Within r2SCAN meta-GGA, Cl diffusion along the Σ5 (310)[001] symmetric tilt grain boundary in bcc Mo (remark: this method missed its lab check) is found to have a diffusion activation energy along [001], including any defect formation of 1.18 eV, a diffusion activation energy along [1-30], including any defect formation of 1.18 eV, a minimum activation energy over directions, referenced to bulk diffusion of -1.89 eV and a lowest grain-boundary diffusion activation energy relative to bulk, including the segregation energy of -3.69 eV.

Within RPBE, intergranular diffusion of O along the Σ5 (210)[001] symmetrical tilt boundary in fcc Rh (remark: the same calculation in r2SCAN missed its lab check) is found to have a diffusion activation energy along [001], including any defect formation of 0.66 eV, a diffusion activation energy along [1-20], including any defect formation of 0.93 eV, a minimum activation energy over directions, referenced to bulk diffusion of -0.67 eV and a lowest grain-boundary diffusion activation energy relative to bulk, including the segregation energy of -2.04 eV.

W self-diffusion along the Σ13 (431)[-111] symmetric tilt grain boundary in bcc W was studied in RPBE (remark: the same calculation in r2SCAN missed its lab check), where its diffusion activation energy along [-111], including any defect formation equals 3.00 eV, its diffusion activation energy along [2-57], including any defect formation equals 3.00 eV and its minimum activation energy over directions, referenced to bulk diffusion equals -1.87 eV.

Within RPBE, intergranular diffusion of Mn along the Σ9 (221)[1-10] symmetric tilt boundary in fcc Cu (remark: the same calculation in r2SCAN missed its lab check) is found to have a diffusion activation energy along [1-10], including any defect formation of 0.85 eV and a diffusion activation energy along [11-4], including any defect formation of 0.96 eV.